Relaxed structures from a DFT study of Ge on As's site at the Ga core of the 30° Shockley partial in GaAs (F-43m)

They can include metastable forms and reference structures, such as a clean host or a free molecule. Learned potentials proposed many of the starting structures, and made any amorphous part.

The defect in the dipole's cell (As287Ga288Ge), relaxed in r2SCAN:
576
Lattice="21.4436 -19.6645 0.9696 20.3312 19.6645 -0.8532 0 0 16.0337" pbc="T T T"
As 12.496 9.404 -0.357
Ga 28.723 10.221 -0.288
As 17.195 6.134 -0.184
As 24.152 6.121 -0.155
Ga 19.516 6.942 -0.153
Ga 26.458 6.934 -0.207
As 19.488 9.396 -0.166
As 26.426 9.387 -0.212
Ga 14.827 10.219 -0.233
Ga 21.804 10.207 -0.161
As 14.854 12.679 -0.209
Ga 24.114 13.477 -0.154
Ga 17.261 3.683 -0.118
Ga 24.221 3.667 -0.1
As 21.805 12.662 -0.126
Ga 17.184 13.488 -0.134
As 24.138 15.932 -0.078
Ga 22.028 0.397 0.045
As 17.256 15.945 -0.047
Ga 19.583 16.777 -0.022
As 12.969 -0.456 0.142
Ga 15.215 0.414 0.053
Ga 26.854 -2.864 0.237
Ga 12.987 -2.917 0.288
As 31.641 -3.583 0.401
Ga 10.73 -6.306 0.47
Ga 31.633 -6.063 0.49
As 10.757 -3.896 0.475
As 8.392 -7.009 0.594
Ga 6.1 -2.9 0.718
Ga 33.998 -2.819 0.853
As 6.141 -0.425 0.858
Ga 3.903 0.445 0.966
As 41.227 -0.423 1.1
Ga 38.935 0.411 1.162
As 4.22 2.887 1.203
As 34.167 -0.37 1.281
Ga 6.581 3.692 1.266
As 6.637 6.148 1.368
Ga 34.49 3.747 1.508
As 34.527 6.19 1.539
Ga 8.982 6.936 1.556
Ga 11.331 10.256 1.619
As 11.427 2.81 1.683
As 32.193 2.991 1.676
As 13.69 6.129 1.723
Ga 29.91 6.994 1.673
As 29.892 9.434 1.694
As 9.582 -0.621 1.764
Ga 13.744 3.675 1.799
As 27.622 6.135 1.79
Ga 16.017 6.947 1.805
As 16.001 9.403 1.784
As 22.961 9.388 1.839
Ga 18.325 10.213 1.836
Ga 25.27 10.201 1.801
As 25.263 12.653 1.831
As 18.433 2.857 1.91
As 25.384 2.854 1.909
Ga 20.746 3.67 1.919
Ga 27.681 3.678 1.851
As 20.68 6.123 1.86
Ga 22.993 6.935 1.85
As 18.34 12.67 1.872
Ga 20.658 13.487 1.89
As 23.219 -0.42 2.048
As 30.045 -0.413 1.951
Ga 25.522 0.399 2.008
As 20.712 15.944 1.975
Ga 23.027 16.776 1.955
As 16.277 -0.415 2.113
Ga 11.765 0.398 2.075
Ga 18.576 0.408 2.07
As 18.732 -16.789 2.211
Ga 21.042 -15.956 2.175
As 21.04 -3.685 2.193
Ga 16.409 -2.868 2.217
Ga 23.352 -2.872 2.196
As 21.108 -13.501 2.253
Ga 16.499 -12.669 2.314
Ga 23.427 -12.681 2.262
As 16.503 -10.219 2.337
As 23.451 -10.225 2.29
Ga 18.812 -9.405 2.292
Ga 25.777 -9.41 2.332
As 18.789 -6.952 2.275
As 25.77 -6.954 2.306
Ga 21.102 -6.138 2.258
As 14.116 -3.704 2.307
As 28.054 -3.677 2.283
Ga 30.381 -2.828 2.327
Ga 14.156 -6.158 2.353
Ga 28.099 -6.133 2.375
Ga 9.556 -3.01 2.407
Ga 32.173 0.647 2.378
As 30.45 -10.254 2.483
Ga 11.876 -9.442 2.468
As 11.861 -6.999 2.495
As 32.795 -6.934 2.536
Ga 7.234 -6.202 2.613
As 7.251 -3.757 2.667
Ga 7.494 0.417 2.745
Ga 35.135 -6.15 2.756
As 35.192 -3.691 2.842
Ga 37.546 -2.893 2.934
As 2.834 -0.424 2.975
Ga 0.549 0.422 3.037
As 37.791 -0.437 3.148
Ga 35.504 0.362 3.249
As 7.796 2.83 3.258
As 35.618 2.853 3.463
Ga 10.17 3.59 3.608
As 10.163 6.075 3.594
Ga 33.379 6.987 3.563
Ga 31.086 3.842 3.69
As 31.051 6.259 3.68
Ga 12.493 6.933 3.7
As 12.495 9.406 3.651
Ga 28.737 10.222 3.718
As 14.928 2.853 3.846
As 28.842 2.858 3.84
As 17.19 6.126 3.825
Ga 26.464 6.948 3.799
As 19.49 9.394 3.842
As 26.431 9.4 3.795
Ga 14.826 10.221 3.776
Ga 21.807 10.209 3.848
As 14.847 12.683 3.805
As 21.918 2.853 3.933
Ga 17.254 3.671 3.895
Ga 24.221 3.669 3.908
As 24.159 6.124 3.852
Ga 19.512 6.938 3.857
As 21.817 12.667 3.881
Ga 17.178 13.488 3.879
Ga 24.13 13.487 3.854
As 24.184 15.947 3.926
Ga 22.062 0.402 4.043
Ga 28.918 0.374 3.979
As 17.236 15.945 3.972
Ga 19.562 16.775 3.991
As 19.766 -0.417 4.064
As 26.63 -0.424 4.056
Ga 15.057 0.409 4.088
As 22.185 -16.781 4.174
Ga 17.578 -15.964 4.232
Ga 24.513 -15.949 4.184
As 17.575 -3.69 4.219
As 24.532 -3.691 4.221
Ga 19.876 -2.869 4.187
As 12.732 -0.435 4.198
As 17.64 -13.505 4.301
As 24.585 -13.495 4.269
Ga 19.95 -12.682 4.265
Ga 26.917 -12.68 4.332
As 19.966 -10.225 4.293
Ga 22.283 -9.409 4.29
As 15.327 -6.964 4.342
As 22.267 -6.954 4.272
Ga 17.631 -6.142 4.281
Ga 24.59 -6.144 4.296
Ga 12.94 -2.884 4.3
Ga 26.854 -2.87 4.256
As 13.05 -10.241 4.44
As 26.952 -10.22 4.351
Ga 15.349 -9.413 4.353
As 29.3 -6.93 4.409
As 31.662 -3.584 4.403
Ga 29.288 -9.402 4.461
Ga 10.671 -6.142 4.487
Ga 31.634 -6.066 4.503
As 10.637 -3.662 4.499
As 8.383 -6.993 4.602
Ga 6.171 -2.901 4.72
As 6.417 -0.437 4.816
Ga 34.042 -2.851 4.855
Ga 4.091 0.419 4.937
Ga 32.253 0.644 4.864
As 41.153 -0.424 5.129
Ga 38.863 0.414 5.205
As 4.249 2.875 5.202
As 34.38 -0.435 5.281
Ga 6.597 3.681 5.26
As 6.647 6.142 5.365
Ga 34.511 3.748 5.486
As 34.536 6.19 5.547
As 32.229 2.971 5.64
Ga 8.987 6.935 5.559
Ga 11.329 10.26 5.627
As 11.385 2.787 5.714
As 13.678 6.112 5.733
Ga 29.904 7.002 5.71
As 29.89 9.44 5.714
Ga 13.724 3.65 5.815
Ga 27.672 3.683 5.826
As 27.617 6.139 5.796
Ga 16.009 6.936 5.814
As 15.998 9.395 5.79
As 22.96 9.387 5.848
Ga 18.324 10.207 5.843
Ga 25.269 10.197 5.812
As 25.257 12.647 5.847
As 30.242 -0.355 5.948
As 18.439 2.857 5.916
As 25.377 2.853 5.918
Ga 20.75 3.67 5.927
As 20.682 6.123 5.867
Ga 22.994 6.933 5.856
As 18.343 12.664 5.876
Ga 20.662 13.486 5.893
Ga 23.035 16.781 5.947
Ga 18.594 0.408 6.042
Ga 25.486 0.397 6.049
As 20.722 15.943 5.969
As 16.302 -0.421 6.061
As 23.193 -0.423 6.074
As 18.716 -16.787 6.223
Ga 21.031 -15.954 6.187
As 21.038 -3.686 6.205
Ga 16.41 -2.873 6.211
Ga 23.351 -2.875 6.205
As 21.102 -13.498 6.262
Ga 16.504 -12.667 6.32
Ga 23.422 -12.674 6.272
As 16.504 -10.217 6.349
As 23.452 -10.218 6.298
Ga 18.812 -9.404 6.303
Ga 25.78 -9.403 6.344
As 18.788 -6.952 6.289
As 25.779 -6.945 6.315
Ga 14.161 -6.162 6.347
Ga 21.1 -6.139 6.27
As 14.118 -3.709 6.285
As 28.079 -3.657 6.291
Ga 30.413 -2.791 6.329
Ga 11.625 0.386 6.272
Ga 11.876 -9.445 6.443
As 11.864 -7.003 6.437
Ga 28.111 -6.118 6.389
As 30.451 -10.255 6.491
As 32.789 -6.931 6.551
Ga 7.227 -6.214 6.632
Ga 9.523 -3.008 6.625
As 7.225 -3.773 6.714
Ga 35.13 -6.148 6.778
As 35.176 -3.689 6.882
As 2.872 -0.416 6.913
Ga 7.351 0.437 6.946
Ga 37.525 -2.881 6.956
Ga 0.581 0.422 6.992
As 37.706 -0.42 7.205
As 9.516 -0.614 7.255
Ga 35.405 0.436 7.347
As 7.758 2.856 7.287
As 35.6 2.897 7.484
Ga 10.148 3.608 7.631
As 10.154 6.085 7.606
Ga 33.372 6.992 7.569
Ga 31.088 3.723 7.679
As 31.071 6.178 7.678
Ga 12.489 6.933 7.707
As 12.496 9.402 7.654
Ga 28.723 10.222 7.73
As 28.813 2.887 7.835
As 17.195 6.134 7.833
Ga 26.458 6.935 7.81
As 26.426 9.387 7.805
Ga 14.827 10.217 7.783
As 14.854 12.677 7.813
Ga 29.004 0.442 7.918
As 14.948 2.853 7.853
As 21.914 2.85 7.944
Ga 17.261 3.683 7.899
Ga 24.221 3.667 7.918
As 24.152 6.121 7.863
Ga 19.516 6.942 7.865
As 19.488 9.395 7.852
Ga 21.804 10.207 7.856
As 21.805 12.662 7.892
Ga 17.184 13.487 7.882
Ga 24.114 13.477 7.864
As 24.138 15.932 7.939
As 26.702 -0.413 8.031
As 17.26 15.943 7.965
Ga 19.586 16.777 7.991
As 19.724 -0.416 8.082
Ga 15.214 0.414 8.071
Ga 22.028 0.397 8.063
As 22.193 -16.782 8.172
Ga 17.577 -15.96 8.248
Ga 24.521 -15.952 8.181
As 17.56 -3.685 8.229
As 24.541 -3.683 8.224
Ga 19.866 -2.868 8.196
As 12.969 -0.456 8.159
As 17.639 -13.502 8.312
As 24.588 -13.497 8.269
Ga 19.949 -12.681 8.276
Ga 26.922 -12.69 8.334
As 19.969 -10.225 8.302
Ga 22.285 -9.407 8.3
As 22.273 -6.952 8.279
Ga 17.619 -6.139 8.291
Ga 24.595 -6.138 8.304
Ga 12.987 -2.917 8.305
Ga 26.865 -2.864 8.263
As 13.029 -10.221 8.447
As 26.953 -10.227 8.358
Ga 15.338 -9.412 8.362
As 15.312 -6.959 8.353
As 29.298 -6.931 8.423
As 31.632 -3.577 8.413
Ga 29.286 -9.403 8.47
Ga 10.729 -6.306 8.487
Ga 31.63 -6.059 8.523
As 10.757 -3.896 8.493
As 8.392 -7.008 8.611
Ga 6.1 -2.9 8.735
Ga 33.995 -2.822 8.888
As 6.141 -0.425 8.875
Ga 3.902 0.445 8.982
As 41.226 -0.424 9.115
Ga 38.933 0.41 9.181
As 4.219 2.886 9.22
As 34.166 -0.374 9.31
Ga 6.581 3.691 9.283
As 6.636 6.146 9.386
Ga 34.489 3.745 9.524
As 34.527 6.188 9.555
Ga 8.981 6.936 9.574
Ga 11.33 10.257 9.63
As 11.427 2.811 9.7
As 32.193 2.984 9.693
As 13.688 6.132 9.739
Ga 29.91 6.992 9.689
As 29.892 9.433 9.711
As 9.582 -0.621 9.781
Ga 13.743 3.676 9.815
As 27.623 6.134 9.805
Ga 16.016 6.948 9.822
As 15.999 9.404 9.802
Ga 25.27 10.201 9.819
As 25.262 12.653 9.849
As 18.433 2.857 9.927
As 25.384 2.853 9.925
Ga 20.747 3.67 9.937
Ga 27.682 3.676 9.865
As 20.68 6.123 9.877
Ga 22.993 6.935 9.868
As 22.961 9.389 9.856
Ga 18.323 10.215 9.853
As 18.338 12.671 9.89
Ga 20.656 13.487 9.906
As 30.041 -0.418 9.957
Ga 25.526 0.397 10.026
As 20.71 15.944 9.991
Ga 23.025 16.775 9.972
As 16.277 -0.415 10.131
As 23.221 -0.421 10.064
Ga 11.765 0.398 10.092
Ga 18.576 0.408 10.087
As 18.731 -16.789 10.227
Ga 21.041 -15.957 10.192
As 21.043 -3.685 10.207
Ga 16.409 -2.868 10.234
Ga 23.358 -2.873 10.209
As 21.107 -13.501 10.269
Ga 16.498 -12.67 10.33
Ga 23.426 -12.682 10.278
As 23.45 -10.226 10.306
Ga 18.812 -9.405 10.309
As 18.79 -6.952 10.291
As 25.771 -6.954 10.323
Ga 21.103 -6.138 10.275
As 14.116 -3.704 10.324
As 28.069 -3.669 10.292
As 16.503 -10.219 10.353
Ga 25.775 -9.409 10.351
Ga 14.156 -6.159 10.37
Ga 28.099 -6.124 10.404
Ga 9.556 -3.01 10.424
Ga 30.416 -2.827 10.4
Ga 32.162 0.641 10.405
As 30.449 -10.256 10.503
Ga 11.877 -9.443 10.484
As 11.862 -6.999 10.512
As 32.789 -6.944 10.56
Ga 7.233 -6.202 10.63
As 7.251 -3.757 10.685
Ga 35.124 -6.142 10.772
Ga 7.494 0.417 10.763
As 35.198 -3.687 10.872
Ga 37.543 -2.896 10.944
As 2.834 -0.424 10.991
Ga 0.548 0.42 11.053
As 37.792 -0.44 11.165
Ga 35.506 0.366 11.277
As 7.795 2.83 11.275
As 35.619 2.858 11.479
Ga 10.169 3.591 11.625
As 10.163 6.075 11.611
Ga 33.38 6.987 11.579
Ga 31.086 3.838 11.706
As 31.053 6.256 11.697
Ga 12.492 6.936 11.717
As 12.492 9.408 11.668
Ga 28.737 10.222 11.735
As 17.189 6.127 11.843
Ga 26.466 6.946 11.815
As 26.432 9.398 11.812
Ga 14.822 10.226 11.793
As 14.841 12.688 11.822
As 14.927 2.855 11.863
As 21.919 2.853 11.95
As 28.842 2.858 11.856
Ga 17.253 3.672 11.912
Ga 24.223 3.668 11.924
As 24.16 6.123 11.869
Ga 19.511 6.939 11.874
As 19.489 9.395 11.859
Ga 21.806 10.21 11.865
As 21.816 12.667 11.898
Ga 17.171 13.49 11.896
Ga 24.129 13.487 11.871
As 24.182 15.947 11.944
Ga 28.923 0.373 11.99
As 17.232 15.947 11.989
Ga 19.557 16.773 12.008
As 19.768 -0.417 12.081
As 26.633 -0.427 12.071
Ga 15.057 0.41 12.105
Ga 22.064 0.4 12.059
As 22.183 -16.783 12.19
Ga 17.578 -15.963 12.248
Ga 24.511 -15.952 12.2
As 17.577 -3.69 12.235
As 24.534 -3.69 12.235
Ga 19.88 -2.87 12.202
As 12.732 -0.435 12.215
As 17.641 -13.503 12.318
As 24.582 -13.498 12.286
Ga 19.95 -12.682 12.282
Ga 26.913 -12.684 12.349
As 19.966 -10.225 12.31
Ga 22.283 -9.409 12.307
As 22.266 -6.955 12.288
Ga 17.632 -6.142 12.297
Ga 24.589 -6.144 12.312
Ga 12.94 -2.884 12.317
Ga 26.861 -2.876 12.264
As 26.947 -10.227 12.368
Ga 15.35 -9.413 12.369
As 15.328 -6.964 12.358
As 29.308 -6.939 12.423
Ge 31.664 -3.569 12.413
As 13.05 -10.241 12.456
Ga 29.278 -9.4 12.477
Ga 10.671 -6.143 12.504
Ga 31.63 -6.009 12.516
As 10.637 -3.662 12.516
As 8.384 -6.994 12.619
Ga 6.169 -2.901 12.737
As 6.416 -0.437 12.833
Ga 33.977 -2.85 12.873
Ga 32.258 0.633 12.893
Ga 4.09 0.418 12.954
As 41.154 -0.425 13.146
Ga 38.864 0.413 13.222
As 4.248 2.875 13.218
As 34.393 -0.431 13.305
Ga 6.596 3.681 13.277
As 6.647 6.141 13.382
Ga 34.511 3.749 13.502
As 34.536 6.192 13.564
Ga 8.986 6.937 13.575
Ga 11.331 10.263 13.649
As 11.385 2.787 13.731
As 32.23 2.968 13.657
Ga 29.905 7 13.727
As 29.89 9.439 13.73
Ga 13.723 3.652 13.833
Ga 27.675 3.68 13.844
As 13.676 6.115 13.752
As 27.618 6.137 13.814
Ga 16.008 6.939 13.83
As 15.995 9.397 13.806
Ga 25.269 10.196 13.828
As 18.439 2.857 13.933
As 25.378 2.852 13.935
Ga 20.751 3.67 13.943
As 20.682 6.123 13.883
Ga 22.994 6.933 13.872
As 22.96 9.387 13.864
Ga 18.322 10.209 13.86
As 25.257 12.647 13.863
As 18.34 12.666 13.892
Ga 20.659 13.486 13.91
As 30.235 -0.356 13.966
As 20.718 15.943 13.988
Ga 23.032 16.781 13.965
As 16.303 -0.421 14.077
As 23.195 -0.423 14.091
Ga 18.595 0.408 14.058
Ga 25.489 0.396 14.061
As 18.716 -16.787 14.24
Ga 21.03 -15.954 14.204
As 21.04 -3.686 14.222
Ga 16.411 -2.873 14.227
Ga 23.354 -2.875 14.22
As 21.102 -13.499 14.279
Ga 16.505 -12.667 14.337
Ga 23.421 -12.675 14.288
As 23.45 -10.22 14.315
Ga 18.813 -9.404 14.32
As 18.788 -6.951 14.306
As 25.778 -6.946 14.331
Ga 21.101 -6.139 14.287
As 14.119 -3.709 14.302
As 28.07 -3.653 14.313
Ga 30.413 -2.808 14.313
Ga 11.625 0.387 14.289
As 16.505 -10.216 14.366
Ga 25.777 -9.403 14.359
Ga 14.161 -6.162 14.363
Ga 28.11 -6.115 14.391
As 30.452 -10.255 14.505
Ga 11.877 -9.446 14.459
As 11.865 -7.004 14.454
As 32.787 -6.938 14.554
Ga 7.227 -6.214 14.649
Ga 9.523 -3.008 14.641
As 7.225 -3.774 14.73
Ga 35.118 -6.138 14.793
As 35.178 -3.677 14.883
As 2.872 -0.416 14.93
Ga 37.519 -2.881 14.976
Ga 0.581 0.422 15.009
Ga 7.351 0.437 14.963
As 37.709 -0.418 15.223
As 9.516 -0.614 15.271
As 7.758 2.856 15.304
Ga 35.411 0.45 15.352
As 35.603 2.906 15.503
Ga 10.148 3.608 15.648
As 10.155 6.085 15.622
Ga 33.373 6.992 15.586
Ga 31.089 3.724 15.691
As 31.071 6.179 15.696
Ga 12.49 6.934 15.728
Ga 29.003 0.439 15.926
As 14.948 2.853 15.869
As 28.814 2.888 15.858
As 21.914 2.85 15.961
As 19.725 -0.416 16.099
As 26.701 -0.412 16.05
As 22.193 -16.782 16.189
Ga 24.521 -15.952 16.198
As 17.561 -3.685 16.246
As 24.533 -3.684 16.247
Ga 19.866 -2.868 16.212
Ga 17.58 -15.957 16.265
As 17.641 -13.499 16.33
As 24.588 -13.497 16.285
Ga 19.95 -12.68 16.293
Ga 26.923 -12.69 16.35
As 19.969 -10.224 16.32
Ga 22.286 -9.407 16.317
As 22.272 -6.953 16.297
Ga 17.62 -6.139 16.308
Ga 24.594 -6.139 16.318
As 26.953 -10.227 16.373
Ga 15.338 -9.412 16.379
As 15.312 -6.959 16.37
As 29.299 -6.931 16.43
As 13.029 -10.221 16.465
Ga 29.287 -9.403 16.481
